Relaxed structures from a DFT study of these cases:
- C on Si's site with added H near the interface of SiO2 on 4H-SiC(11-20)
- C on Si's site near the interface of SiO2 on 4H-SiC(11-20)

They can include metastable forms and reference structures, such as a clean host or a free molecule. Learned potentials proposed many of the starting structures, and made any amorphous part.

A periodic cell (C81H5O57Si105, charge +1), relaxed in HSE06:
248
Lattice="10.6618 0 0 0 10.0772 0 0.455 0.5969 26.1351" pbc="T T T"
C 8.103 2.115 0.547
Si 2.798 0.152 0.633
C 2.821 2.074 0.601
C 6.415 9.52 0.62
Si 8.116 0.211 0.729
Si 4.57 5.186 0.735
C 4.548 7.074 0.667
Si 6.341 7.62 0.673
Si 1.02 2.633 0.777
Si 6.33 2.726 0.785
C 0.933 4.529 0.797
C 6.334 4.595 0.842
Si 9.922 5.352 0.808
C 10.049 7.221 0.752
C 1.078 9.512 0.762
Si 1.173 7.669 0.901
Si 5.448 0.146 2.166
Si 0.125 0.17 2.231
Si 3.696 2.665 2.193
Si 9.02 2.728 2.15
C 7.27 7.107 2.232
Si 9.046 7.771 2.24
C 3.673 9.614 2.205
C 9.014 9.657 2.243
C 5.46 2.034 2.272
C 0.117 2.053 2.273
C 3.683 4.549 2.256
C 9.027 4.619 2.292
Si 1.911 5.159 2.3
Si 7.25 5.224 2.324
Si 3.718 7.71 2.254
C 1.983 7.029 2.384
C 2.793 2.056 3.75
C 8.133 2.088 3.735
C 6.356 9.615 3.731
Si 2.8 0.165 3.751
Si 8.126 0.195 3.764
Si 1.012 2.677 3.799
Si 6.351 2.68 3.789
C 1.017 4.559 3.833
C 6.35 4.57 3.829
Si 4.579 5.197 3.788
Si 9.913 5.212 3.822
C 4.613 7.096 3.781
C 9.916 7.113 3.792
Si 1.036 7.718 3.828
Si 6.379 7.731 3.767
C 1.027 9.607 3.772
Si 0.133 0.166 5.308
Si 5.463 0.166 5.282
C 0.129 2.056 5.335
C 5.464 2.058 5.325
Si 3.686 2.68 5.293
Si 9.019 2.692 5.299
C 3.689 4.57 5.326
Si 1.916 5.2 5.344
Si 7.245 5.207 5.341
C 7.255 7.103 5.314
Si 3.7 7.721 5.305
Si 9.023 7.733 5.314
C 3.689 9.609 5.296
C 9.013 9.625 5.307
C 9.021 4.579 5.357
C 1.923 7.095 5.354
Si 2.799 0.163 6.831
Si 8.127 0.177 6.837
C 2.798 2.057 6.838
C 4.586 7.096 6.843
Si 6.358 7.727 6.835
C 6.352 9.615 6.832
C 8.13 2.071 6.851
Si 1.022 2.681 6.863
Si 6.352 2.686 6.855
C 1.026 4.57 6.884
C 6.359 4.574 6.877
Si 4.583 5.202 6.852
Si 9.918 5.211 6.881
C 9.914 7.106 6.855
Si 1.029 7.725 6.865
C 1.021 9.612 6.853
C 5.464 2.061 8.398
C 10.792 2.061 8.411
Si 3.684 2.676 8.372
Si 9.024 2.693 8.389
C 3.694 4.565 8.395
C 9.034 4.583 8.444
Si 1.917 5.201 8.406
Si 7.26 5.211 8.392
C 1.917 7.096 8.4
C 7.25 7.104 8.377
Si 3.691 7.717 8.365
Si 9.02 7.737 8.368
C 3.685 9.606 8.375
C 9.012 9.625 8.381
Si 5.459 10.244 8.366
Si 10.792 10.246 8.383
C 2.788 2.044 9.904
C 8.141 2.089 9.944
Si 1.016 2.676 9.949
Si 6.352 2.675 9.935
C 6.386 4.564 9.93
Si 4.602 5.19 9.913
C 4.582 7.083 9.892
C 9.923 7.119 9.901
Si 1.034 7.727 9.921
Si 6.346 7.733 9.889
C 1.012 9.615 9.93
C 6.346 9.621 9.91
Si 2.79 10.229 9.907
Si 8.126 10.251 9.913
C 1.028 4.564 9.963
Si 9.935 5.247 9.964
Si 3.678 2.646 11.427
C 3.74 4.531 11.442
C 7.241 7.108 11.419
Si 3.697 7.688 11.419
Si 9.012 7.715 11.402
C 3.674 9.571 11.444
C 9.003 9.597 11.45
Si 5.435 10.235 11.441
C 5.45 2.047 11.474
C 10.781 2.077 11.526
Si 9.014 2.709 11.492
Si 1.991 5.174 11.454
Si 7.2 5.233 11.462
C 1.916 7.064 11.451
Si 10.775 10.235 11.464
C 9.076 4.693 11.626
C 2.767 1.962 12.914
C 9.409 5.397 12.902
C 9.796 6.879 12.944
C 4.64 7.009 12.89
Si 6.358 7.739 12.94
C 8.074 2.027 12.959
Si 6.323 2.659 13.028
C 6.374 4.552 13.002
Si 4.601 5.13 12.998
Si 1.05 7.635 13.001
C 0.962 9.536 12.996
C 6.295 9.618 12.976
Si 2.76 10.164 12.981
Si 8.072 10.21 12.963
Si 1.078 2.671 13.065
C 1.354 4.523 13.067
H 0.351 4.918 13.136
C 9.091 4.72 14.201
Si 9.004 2.77 14.32
Si 3.594 2.554 14.44
Si 3.853 7.656 14.39
C 8.983 9.521 14.422
Si 7.242 5.318 14.455
C 2.068 7.166 14.524
C 7.219 7.157 14.499
Si 8.976 7.673 14.489
C 3.709 9.49 14.482
Si 10.686 10.189 14.492
C 5.378 2.009 14.569
C 10.722 2.029 14.566
C 3.807 4.457 14.613
Si 2.108 5.28 14.615
Si 5.438 10.196 14.568
H 8.479 9.849 15.341
H 2.888 2.06 15.639
O 0.971 5.015 15.746
O 4.744 7.23 15.727
O 8.422 2.478 15.826
O 6.522 4.927 15.847
Si 10.053 5.362 15.759
O 9.734 6.956 15.782
O 0.559 9.45 15.839
O 3.054 9.444 15.787
O 6.185 9.449 15.825
O 5.51 2.626 15.874
O 0.294 2.407 15.96
Si 5.063 4.217 16.008
Si 6.266 7.81 15.986
Si 1.775 8.384 15.958
Si 9.632 2.867 16.861
O 9.537 4.493 17.017
O 1.651 7.58 17.335
O 4.43 4.574 17.427
O 6.928 7.469 17.421
O 9.564 2.195 18.28
Si 1.717 7.782 18.941
Si 7.153 8.099 18.92
Si 4.569 4.273 19.006
O 8.591 8.854 18.96
O 5.842 9.021 19.139
O 3.285 8.058 19.203
O 3.988 2.824 19.308
O 0.604 8.894 19.312
O 6.127 4.312 19.394
O 3.741 10.446 19.612
O 1.398 6.465 19.829
Si 9.301 2.155 19.877
O 3.747 5.346 19.856
Si 4.396 9.022 19.855
Si 9.823 9.217 19.971
O 7.201 7.054 20.136
O 7.762 2.456 20.203
O 9.708 0.691 20.342
Si 3.309 1.74 20.263
O 1.718 1.971 20.265
O 10.19 3.223 20.686
Si 6.872 3.698 20.695
Si 2.475 5.703 20.781
Si 0.997 2.981 21.3
O 1.773 4.39 21.378
O 7.738 4.869 21.366
O 9.728 8.475 21.39
O 4.575 8.649 21.412
Si 7.183 6.36 21.599
O 3.728 1.769 21.817
O 5.795 3.252 21.784
O 3.028 6.603 22.01
O 5.668 6.385 22.173
Si 4.405 7.373 22.39
Si 4.998 2.204 22.694
O 8.131 7.03 22.716
O 0.996 2.328 22.788
Si 9 8.383 22.821
O 5.911 0.932 23.014
O 7.999 9.596 23.154
O 4.388 7.891 23.914
Si 7.199 0.671 23.951
O 8.084 2.031 23.966
O 10.14 8.294 23.972
O 4.524 2.891 24.062
O 10.04 3.779 24.079
Si 0.856 3.141 24.177
O 2.223 4.022 24.364
O 7.593 4.56 24.469
Si 8.649 3.308 24.779
Si 3.635 3.663 25.143
Si 3.955 8.346 25.389
Si 10.304 8.979 25.418
O 6.484 10.473 25.407
Si 7.769 5.788 25.537
O 7.448 7.406 25.487
O 3.87 9.982 25.5
O 9.15 10.108 25.55
O 0.764 2.451 25.645
O 4.319 5.085 25.556
O 0.967 9.951 25.556
O 9.374 5.639 25.716
O 2.471 7.739 25.722
H 6.013 2.886 25.755
H 1.911 5.526 26.061

A periodic cell (C81H5O57Si105, charge +1), relaxed in HSE06:
248
Lattice="10.6618 0 0 0 10.0772 0 0.455 0.5969 26.1351" pbc="T T T"
C 8.105 2.116 0.548
Si 2.8 0.152 0.638
C 2.822 2.075 0.606
C 6.415 9.521 0.62
Si 8.117 0.21 0.732
Si 4.572 5.186 0.74
C 4.55 7.075 0.669
Si 6.343 7.621 0.676
Si 1.021 2.634 0.785
Si 6.331 2.726 0.789
C 0.935 4.53 0.8
C 6.336 4.596 0.845
Si 9.924 5.352 0.812
C 10.05 7.221 0.756
C 1.079 9.513 0.765
Si 1.176 7.669 0.906
Si 5.45 0.147 2.17
Si 0.127 0.169 2.236
Si 3.698 2.666 2.199
Si 9.021 2.728 2.155
C 7.272 7.108 2.235
Si 9.048 7.771 2.247
C 3.675 9.614 2.208
C 9.015 9.657 2.245
C 5.462 2.035 2.274
C 0.118 2.053 2.276
C 3.686 4.55 2.259
C 9.029 4.619 2.295
Si 1.914 5.16 2.304
Si 7.252 5.224 2.33
Si 3.721 7.711 2.259
C 1.986 7.03 2.387
C 8.135 2.087 3.737
C 6.359 9.615 3.735
Si 2.803 0.165 3.756
Si 8.129 0.194 3.77
C 2.795 2.057 3.753
Si 1.014 2.678 3.804
Si 6.353 2.681 3.794
C 1.019 4.559 3.834
C 6.352 4.571 3.833
Si 4.582 5.198 3.794
Si 9.915 5.212 3.826
C 4.616 7.097 3.785
C 9.919 7.113 3.796
Si 1.039 7.718 3.832
Si 6.382 7.731 3.774
C 1.03 9.607 3.775
Si 0.136 0.166 5.313
Si 5.467 0.166 5.289
C 0.13 2.056 5.336
C 5.466 2.058 5.328
Si 3.688 2.682 5.298
Si 9.02 2.692 5.303
C 3.692 4.572 5.331
Si 1.918 5.201 5.346
Si 7.248 5.207 5.349
C 7.258 7.103 5.319
Si 3.704 7.722 5.312
Si 9.028 7.732 5.322
C 3.692 9.611 5.301
C 9.017 9.624 5.311
C 9.024 4.579 5.358
C 1.927 7.096 5.357
Si 2.803 0.166 6.838
Si 8.13 0.173 6.844
C 2.799 2.06 6.842
C 4.592 7.098 6.848
Si 6.364 7.727 6.845
C 6.356 9.615 6.838
C 8.13 2.067 6.851
Si 1.022 2.684 6.864
Si 6.354 2.686 6.86
C 1.029 4.572 6.883
C 6.361 4.575 6.883
Si 4.588 5.205 6.86
Si 9.917 5.209 6.885
C 9.92 7.105 6.861
Si 1.034 7.725 6.87
C 1.025 9.613 6.856
C 5.466 2.062 8.403
C 10.789 2.061 8.408
Si 3.688 2.683 8.374
Si 9.017 2.69 8.392
C 3.704 4.572 8.402
C 9.026 4.577 8.438
Si 1.927 5.205 8.402
Si 7.253 5.208 8.408
C 1.928 7.1 8.402
C 7.256 7.102 8.385
Si 3.702 7.722 8.373
Si 9.029 7.729 8.384
C 3.691 9.611 8.381
C 9.017 9.62 8.388
Si 5.466 10.245 8.375
Si 10.793 10.247 8.386
C 2.787 2.053 9.902
C 8.131 2.079 9.945
Si 1.017 2.682 9.937
Si 6.349 2.686 9.941
C 1.036 4.568 9.935
Si 4.589 5.203 9.938
C 4.597 7.096 9.903
C 9.935 7.101 9.909
Si 1.038 7.73 9.92
Si 6.37 7.727 9.909
C 1.017 9.619 9.93
C 6.352 9.619 9.921
Si 2.793 10.239 9.909
Si 8.133 10.241 9.924
C 6.384 4.574 9.961
Si 9.94 5.216 9.962
Si 3.657 2.676 11.426
C 7.28 7.101 11.438
Si 3.706 7.711 11.421
Si 9.06 7.678 11.446
Si 5.439 10.249 11.446
C 5.434 2.063 11.482
C 10.767 2.061 11.505
Si 9.023 2.723 11.471
C 3.664 4.559 11.475
Si 1.886 5.216 11.464
Si 7.299 5.213 11.484
C 1.934 7.101 11.45
C 3.674 9.602 11.456
C 9.018 9.583 11.459
Si 10.779 10.236 11.463
C 9.147 4.65 11.615
C 2.701 2.041 12.909
C 9.946 5.226 12.944
C 4.651 7.032 12.894
Si 6.384 7.739 12.938
C 8.084 2.033 12.971
Si 6.324 2.678 13.023
Si 0.989 2.753 13.014
C 6.377 4.56 12.999
C 0.882 4.679 13.014
Si 4.597 5.158 12.983
C 9.958 6.89 12.967
Si 1.057 7.68 12.995
C 0.979 9.579 13.005
C 6.305 9.627 12.98
Si 2.748 10.215 12.981
Si 8.088 10.208 12.965
Si 8.991 2.783 14.339
C 9.161 4.679 14.26
Si 3.567 2.596 14.409
Si 7.308 5.309 14.421
Si 9.038 7.643 14.447
Si 3.86 7.668 14.393
C 9.007 9.509 14.422
Si 1.975 5.328 14.538
C 2.063 7.19 14.539
C 7.269 7.157 14.485
C 3.704 9.512 14.479
Si 10.699 10.179 14.499
C 5.346 2.034 14.552
C 10.7 2.023 14.551
C 3.713 4.495 14.557
Si 5.44 10.211 14.562
H 8.495 9.806 15.345
H 2.862 2.103 15.616
O 4.774 7.251 15.718
O 0.982 4.918 15.807
O 6.497 4.947 15.795
Si 10.035 5.344 15.784
O 9.772 6.937 15.789
O 3.058 9.466 15.791
O 6.204 9.463 15.813
O 8.404 2.438 15.861
O 5.441 2.679 15.852
O 0.572 9.485 15.87
O 0.288 2.487 16.005
H 0.87 3.301 16.002
Si 5.015 4.283 15.962
Si 6.306 7.819 15.963
Si 1.783 8.404 15.964
Si 9.469 2.907 16.962
O 9.531 4.51 17.098
O 1.655 7.593 17.338
O 4.418 4.618 17.406
O 6.955 7.486 17.411
O 9.51 2.164 18.328
Si 1.724 7.789 18.944
Si 7.162 8.108 18.913
Si 4.568 4.285 18.98
O 8.597 8.873 18.972
O 5.849 9.026 19.137
O 3.288 8.074 19.209
O 3.946 2.848 19.271
O 0.608 8.897 19.325
O 6.129 4.273 19.369
O 3.762 10.465 19.592
O 1.411 6.46 19.816
Si 9.285 2.137 19.95
O 3.775 5.361 19.854
Si 4.403 9.037 19.854
Si 9.828 9.207 19.991
O 7.21 7.058 20.125
Si 3.309 1.752 20.245
O 1.712 1.966 20.26
O 7.749 2.441 20.261
O 9.719 0.679 20.388
O 10.195 3.224 20.7
Si 6.851 3.702 20.704
Si 2.493 5.708 20.773
Si 1.011 2.981 21.305
O 1.793 4.388 21.358
O 7.726 4.877 21.351
O 9.731 8.453 21.4
O 4.573 8.67 21.413
Si 7.179 6.371 21.592
O 3.732 1.779 21.797
O 5.767 3.283 21.791
O 3.028 6.616 22.001
O 5.663 6.401 22.157
Si 4.403 7.39 22.388
Si 4.99 2.211 22.696
O 8.123 7.029 22.717
O 1.01 2.334 22.791
Si 8.996 8.379 22.832
O 5.918 0.947 23.003
O 7.998 9.599 23.148
O 4.387 7.899 23.913
Si 7.201 0.676 23.95
O 8.088 2.033 23.964
O 10.137 8.292 23.979
O 4.509 2.881 24.065
O 10.041 3.777 24.075
Si 0.859 3.146 24.183
O 2.223 4.03 24.366
O 7.596 4.561 24.47
Si 8.651 3.309 24.784
Si 3.632 3.665 25.151
Si 3.957 8.348 25.394
Si 10.304 8.979 25.426
O 6.486 10.473 25.403
Si 7.771 5.788 25.542
O 7.452 7.406 25.489
O 3.872 9.984 25.503
O 9.149 10.109 25.549
O 0.767 2.454 25.648
O 4.324 5.085 25.557
O 0.967 9.953 25.559
O 9.378 5.637 25.718
O 2.472 7.741 25.723
H 6.015 2.888 25.757
H 1.912 5.527 26.064

A periodic cell (C81H5O57Si105, net moment 1 μB), relaxed in HSE06:
248
Lattice="10.6618 0 0 0 10.0772 0 0.455 0.5969 26.1351" pbc="T T T"
C 8.102 2.113 0.547
Si 2.798 0.148 0.635
C 2.821 2.072 0.6
C 6.414 9.517 0.623
Si 8.116 0.208 0.733
Si 4.569 5.184 0.739
C 4.547 7.072 0.667
Si 6.34 7.618 0.676
Si 1.019 2.631 0.78
Si 6.329 2.723 0.788
C 0.932 4.527 0.797
C 6.333 4.593 0.842
Si 9.921 5.349 0.811
C 10.048 7.218 0.753
C 1.077 9.51 0.762
Si 1.172 7.667 0.904
Si 5.447 0.144 2.171
Si 0.125 0.167 2.235
Si 3.695 2.662 2.197
Si 9.019 2.725 2.155
C 7.27 7.104 2.232
Si 9.045 7.768 2.245
C 3.673 9.611 2.204
C 9.013 9.655 2.243
C 5.459 2.032 2.271
C 0.117 2.05 2.272
C 3.682 4.546 2.255
C 9.026 4.617 2.292
Si 1.91 5.156 2.304
Si 7.249 5.221 2.328
Si 3.717 7.708 2.258
C 1.983 7.027 2.384
C 2.792 2.054 3.748
C 8.132 2.085 3.734
C 6.356 9.612 3.731
Si 2.8 0.162 3.755
Si 8.126 0.192 3.77
Si 1.011 2.674 3.803
Si 6.35 2.677 3.793
C 1.016 4.556 3.832
C 6.349 4.567 3.827
Si 4.578 5.194 3.792
Si 9.911 5.209 3.827
C 4.612 7.094 3.78
C 9.915 7.111 3.792
Si 1.035 7.715 3.833
Si 6.379 7.728 3.772
C 1.027 9.604 3.772
Si 0.132 0.163 5.314
Si 5.463 0.163 5.288
C 0.127 2.053 5.333
C 5.463 2.055 5.323
Si 3.685 2.677 5.298
Si 9.017 2.69 5.304
C 3.688 4.567 5.324
Si 1.914 5.197 5.35
Si 7.244 5.204 5.346
C 7.254 7.1 5.313
Si 3.699 7.718 5.311
Si 9.023 7.73 5.322
C 3.689 9.607 5.295
C 9.013 9.621 5.307
C 9.02 4.577 5.354
C 1.922 7.093 5.354
Si 2.798 0.16 6.837
Si 8.127 0.173 6.845
C 2.796 2.054 6.836
C 8.129 2.067 6.848
C 4.586 7.093 6.841
Si 6.359 7.723 6.842
C 6.352 9.612 6.831
Si 1.019 2.679 6.869
Si 6.351 2.683 6.859
C 1.023 4.568 6.882
C 6.358 4.572 6.873
Si 4.581 5.199 6.858
Si 9.914 5.207 6.888
C 9.914 7.103 6.856
Si 1.028 7.721 6.872
C 1.02 9.61 6.852
C 5.463 2.057 8.394
C 10.792 2.058 8.41
Si 3.683 2.675 8.376
Si 9.021 2.693 8.395
C 3.688 4.563 8.389
C 9.032 4.58 8.437
Si 1.914 5.197 8.412
Si 7.255 5.205 8.401
C 1.916 7.093 8.398
C 7.25 7.1 8.376
Si 3.691 7.714 8.371
Si 9.022 7.73 8.383
C 3.685 9.603 8.373
C 9.013 9.621 8.382
Si 5.459 10.242 8.372
Si 10.791 10.243 8.39
C 2.79 2.042 9.901
C 8.138 2.088 9.939
Si 6.352 2.682 9.937
C 6.367 4.566 9.921
Si 4.599 5.187 9.912
C 4.584 7.082 9.888
C 9.921 7.111 9.91
Si 1.031 7.719 9.93
Si 6.35 7.728 9.898
C 1.013 9.61 9.929
C 6.347 9.618 9.908
Si 2.79 10.226 9.912
Si 8.126 10.254 9.919
Si 1.017 2.676 9.956
C 1.032 4.563 9.959
Si 9.927 5.229 9.983
Si 3.682 2.648 11.429
C 3.738 4.531 11.438
C 1.925 7.062 11.448
C 7.245 7.105 11.416
Si 3.698 7.686 11.42
Si 9.012 7.718 11.426
C 3.677 9.571 11.442
C 9.003 9.605 11.446
Si 5.438 10.236 11.444
C 5.454 2.046 11.471
C 10.785 2.073 11.524
Si 9.022 2.731 11.486
Si 1.987 5.173 11.461
Si 7.227 5.217 11.457
Si 10.777 10.236 11.47
C 9.035 4.678 11.586
C 2.769 1.963 12.91
C 9.368 5.418 12.906
C 9.813 6.914 12.949
C 4.644 7.01 12.887
Si 6.368 7.732 12.938
C 8.085 2.036 12.96
Si 6.334 2.669 13.026
C 6.374 4.552 12.999
Si 4.61 5.13 12.994
Si 1.03 7.62 13
C 0.969 9.535 12.994
C 6.3 9.618 12.974
Si 2.758 10.164 12.979
Si 8.079 10.221 12.966
Si 1.078 2.679 13.063
C 1.334 4.53 13.066
H 0.312 4.914 13.088
C 9.076 4.706 14.24
Si 9.015 2.786 14.328
Si 3.597 2.557 14.431
Si 3.856 7.654 14.385
C 8.984 9.533 14.429
Si 7.278 5.303 14.454
C 2.078 7.166 14.522
C 7.229 7.154 14.493
Si 8.984 7.68 14.474
C 3.714 9.49 14.479
Si 10.689 10.19 14.487
C 5.383 2.01 14.564
C 10.73 2.023 14.561
C 3.798 4.458 14.603
Si 2.095 5.281 14.608
Si 5.443 10.197 14.564
H 8.486 9.877 15.344
H 2.896 2.058 15.631
Si 10.056 5.346 15.748
O 4.747 7.236 15.727
O 8.438 2.463 15.839
O 0.986 5.025 15.767
O 6.494 4.963 15.844
O 9.739 6.947 15.771
O 0.561 9.448 15.838
O 3.054 9.445 15.783
O 6.188 9.447 15.824
O 5.515 2.639 15.868
Si 1.776 8.38 15.941
O 0.312 2.408 15.957
Si 5.056 4.23 15.988
Si 6.275 7.804 15.966
Si 9.652 2.869 16.855
O 9.563 4.49 17.039
O 1.657 7.594 17.335
O 4.416 4.567 17.418
O 6.925 7.475 17.419
O 9.592 2.186 18.279
Si 1.715 7.789 18.933
Si 7.153 8.103 18.908
Si 4.565 4.277 18.989
O 8.589 8.861 18.965
O 5.844 9.027 19.148
O 3.283 8.06 19.218
O 3.994 2.827 19.316
O 0.606 8.903 19.321
O 6.12 4.324 19.393
O 3.741 10.448 19.622
O 3.742 5.345 19.849
O 1.393 6.474 19.829
Si 9.307 2.158 19.863
Si 4.397 9.024 19.858
Si 9.822 9.224 19.97
O 7.201 7.062 20.133
O 7.766 2.466 20.184
Si 3.311 1.746 20.265
O 1.72 1.976 20.269
O 9.702 0.696 20.354
O 10.188 3.225 20.69
Si 6.874 3.703 20.682
Si 2.473 5.708 20.772
Si 0.995 2.987 21.298
O 1.769 4.398 21.378
O 7.738 4.872 21.36
O 9.728 8.48 21.392
O 4.578 8.654 21.418
Si 7.183 6.364 21.59
O 3.729 1.778 21.82
O 5.808 3.249 21.782
O 3.029 6.603 22.006
O 5.669 6.387 22.171
Si 4.405 7.374 22.387
Si 5.003 2.209 22.692
O 8.13 7.03 22.712
O 0.997 2.332 22.787
Si 8.998 8.383 22.819
O 5.909 0.934 23.018
O 7.995 9.594 23.157
O 4.385 7.887 23.915
Si 7.199 0.671 23.953
O 8.085 2.03 23.967
O 10.136 8.294 23.973
O 4.529 2.899 24.059
O 10.04 3.779 24.081
Si 0.857 3.142 24.177
O 2.224 4.022 24.363
O 7.595 4.559 24.469
Si 8.649 3.306 24.783
Si 3.636 3.663 25.144
Si 3.954 8.342 25.391
Si 10.302 8.976 25.421
O 6.484 10.472 25.408
Si 7.768 5.786 25.539
O 7.446 7.404 25.487
O 3.868 9.979 25.5
O 0.766 2.45 25.643
O 4.318 5.085 25.557
O 0.965 9.95 25.556
O 9.148 10.107 25.55
O 9.374 5.639 25.716
O 2.468 7.738 25.722
H 6.014 2.886 25.755
H 1.91 5.525 26.062

A periodic cell (C81H5O57Si105, charge -1), relaxed in HSE06:
248
Lattice="10.6618 0 0 0 10.0772 0 0.455 0.5969 26.1351" pbc="T T T"
C 8.101 2.114 0.548
Si 2.797 0.149 0.638
C 2.821 2.073 0.599
C 6.412 9.518 0.625
Si 8.114 0.208 0.738
Si 4.568 5.185 0.743
C 4.546 7.074 0.668
Si 6.339 7.619 0.68
Si 1.018 2.631 0.781
Si 6.327 2.725 0.791
C 0.93 4.528 0.797
C 6.332 4.594 0.843
Si 9.919 5.35 0.815
C 10.046 7.219 0.753
C 1.075 9.511 0.763
Si 1.171 7.667 0.907
Si 5.446 0.144 2.176
Si 0.124 0.167 2.239
Si 3.693 2.663 2.201
Si 9.017 2.726 2.16
C 7.268 7.105 2.233
C 3.671 9.613 2.204
C 9.012 9.655 2.244
C 5.458 2.033 2.271
C 0.116 2.051 2.271
C 3.681 4.547 2.255
C 9.025 4.617 2.292
Si 1.908 5.157 2.307
Si 7.248 5.222 2.332
Si 3.716 7.708 2.262
Si 9.044 7.768 2.25
C 1.981 7.027 2.384
C 2.79 2.054 3.747
C 8.13 2.085 3.733
C 6.354 9.613 3.731
Si 2.798 0.162 3.76
Si 8.124 0.192 3.775
Si 1.009 2.675 3.808
Si 6.348 2.678 3.798
C 1.014 4.557 3.831
C 6.347 4.569 3.827
Si 4.576 5.195 3.797
Si 9.909 5.21 3.832
C 4.61 7.095 3.78
C 9.914 7.111 3.792
Si 1.034 7.715 3.837
Si 6.377 7.729 3.778
C 1.025 9.605 3.771
Si 0.13 0.164 5.32
Si 5.461 0.164 5.295
C 0.125 2.054 5.332
C 5.461 2.056 5.322
Si 3.682 2.678 5.303
Si 9.014 2.691 5.31
C 3.686 4.568 5.324
C 7.252 7.101 5.312
Si 3.697 7.718 5.317
Si 9.021 7.73 5.329
C 3.686 9.608 5.294
C 9.011 9.622 5.306
C 9.018 4.578 5.353
Si 1.911 5.197 5.356
Si 7.242 5.204 5.354
C 1.92 7.093 5.353
Si 2.795 0.162 6.843
C 2.793 2.055 6.834
C 8.126 2.067 6.846
C 4.584 7.094 6.84
Si 6.358 7.723 6.849
C 6.349 9.613 6.83
Si 8.125 0.173 6.851
Si 1.016 2.68 6.875
Si 6.349 2.686 6.867
C 1.02 4.569 6.88
C 6.357 4.574 6.873
Si 4.58 5.198 6.865
Si 9.909 5.207 6.896
C 9.911 7.103 6.856
Si 1.024 7.721 6.878
C 1.018 9.61 6.851
C 5.46 2.061 8.393
C 10.788 2.058 8.408
Si 3.682 2.679 8.381
Si 9.017 2.696 8.402
C 3.686 4.565 8.386
C 9.028 4.58 8.433
Si 1.913 5.196 8.418
Si 7.248 5.203 8.421
C 1.913 7.093 8.396
C 7.247 7.101 8.373
Si 3.687 7.714 8.377
Si 9.02 7.726 8.395
C 3.682 9.604 8.371
C 9.01 9.619 8.381
Si 5.456 10.247 8.378
Si 10.787 10.243 8.397
C 2.788 2.041 9.898
C 8.132 2.087 9.934
Si 6.351 2.701 9.944
C 6.363 4.58 9.934
Si 4.603 5.187 9.919
C 4.58 7.084 9.885
C 9.916 7.104 9.915
Si 1.024 7.714 9.935
Si 6.347 7.728 9.901
C 1.01 9.607 9.926
C 6.341 9.62 9.903
Si 2.786 10.226 9.916
Si 8.12 10.258 9.924
Si 1.014 2.678 9.961
C 1.034 4.563 9.951
Si 9.921 5.214 9.998
Si 3.68 2.651 11.431
C 3.725 4.533 11.437
C 1.923 7.062 11.444
C 7.24 7.116 11.407
Si 3.693 7.684 11.422
Si 9.004 7.721 11.442
C 3.673 9.571 11.441
C 8.999 9.611 11.442
Si 5.435 10.238 11.445
C 5.449 2.044 11.466
C 10.786 2.063 11.52
Si 9.025 2.738 11.482
Si 1.974 5.173 11.466
Si 7.282 5.232 11.516
Si 10.774 10.235 11.474
C 9.038 4.645 11.559
C 2.762 1.968 12.909
C 9.147 5.468 12.919
C 4.645 7.01 12.883
Si 6.376 7.733 12.935
C 8.087 2.039 12.96
Si 6.332 2.67 13.023
C 6.356 4.531 12.987
Si 4.612 5.127 12.988
C 9.789 6.92 12.954
Si 1.006 7.604 12.998
C 0.966 9.53 12.993
C 6.297 9.623 12.973
Si 2.75 10.167 12.978
Si 8.079 10.227 12.968
Si 1.067 2.687 13.061
C 1.286 4.544 13.062
H 0.261 4.924 13.071
Si 9.016 2.787 14.338
C 9.092 4.67 14.271
Si 3.596 2.563 14.428
Si 7.34 5.314 14.374
Si 3.853 7.652 14.379
C 8.981 9.543 14.436
C 2.077 7.165 14.517
C 7.232 7.169 14.49
Si 8.982 7.687 14.468
C 3.711 9.491 14.474
Si 10.688 10.189 14.485
C 5.381 2.011 14.563
C 10.735 2.014 14.559
C 3.785 4.462 14.591
Si 2.079 5.28 14.6
Si 5.441 10.199 14.565
H 8.487 9.901 15.346
H 2.897 2.062 15.628
Si 10.056 5.332 15.739
O 4.738 7.242 15.729
O 0.999 5.035 15.787
O 6.489 5.006 15.782
O 9.742 6.939 15.764
O 0.556 9.443 15.84
O 3.047 9.448 15.778
O 6.179 9.445 15.829
O 8.452 2.434 15.857
O 5.519 2.658 15.859
Si 5.077 4.259 15.949
Si 1.773 8.378 15.925
O 0.329 2.406 15.953
Si 6.275 7.795 15.95
Si 9.671 2.868 16.848
O 9.582 4.484 17.056
O 1.665 7.605 17.335
O 4.442 4.583 17.398
O 6.915 7.48 17.422
O 9.625 2.18 18.28
Si 1.716 7.797 18.925
Si 7.152 8.11 18.897
Si 4.574 4.289 18.961
O 8.588 8.871 18.968
O 3.281 8.066 19.232
O 5.848 9.038 19.159
O 4.009 2.836 19.302
O 0.608 8.91 19.328
O 6.122 4.34 19.398
O 3.742 10.456 19.625
O 3.741 5.346 19.832
O 1.393 6.483 19.827
Si 9.319 2.164 19.853
Si 4.399 9.032 19.858
Si 9.822 9.234 19.968
O 7.204 7.074 20.132
O 7.777 2.479 20.172
Si 3.321 1.762 20.252
O 1.729 1.99 20.264
O 9.702 0.703 20.364
O 10.192 3.23 20.695
Si 6.883 3.713 20.674
Si 2.479 5.715 20.758
Si 1.002 2.997 21.294
O 1.775 4.408 21.376
O 7.745 4.883 21.358
O 9.728 8.489 21.393
O 4.579 8.666 21.423
Si 7.187 6.373 21.583
O 3.738 1.798 21.81
O 5.831 3.252 21.787
O 3.037 6.605 21.997
O 5.674 6.396 22.17
Si 4.408 7.38 22.384
Si 5.01 2.22 22.688
O 8.131 7.036 22.712
O 1.005 2.341 22.785
Si 8.998 8.39 22.818
O 5.906 0.939 23.023
O 7.992 9.598 23.159
O 4.382 7.887 23.915
Si 7.197 0.675 23.956
O 8.085 2.032 23.969
O 10.134 8.3 23.974
O 4.529 2.909 24.054
O 10.04 3.779 24.08
Si 0.859 3.146 24.176
O 2.225 4.028 24.364
O 7.596 4.561 24.471
Si 8.649 3.308 24.787
Si 3.637 3.665 25.146
Si 3.953 8.342 25.392
Si 10.299 8.978 25.425
O 6.482 10.475 25.41
Si 7.767 5.787 25.543
O 7.445 7.405 25.488
O 3.866 9.979 25.5
O 0.768 2.452 25.641
O 4.318 5.089 25.558
O 0.962 9.952 25.557
O 9.145 10.108 25.552
O 9.374 5.641 25.717
O 2.466 7.741 25.721
H 6.014 2.89 25.755
H 1.908 5.525 26.061
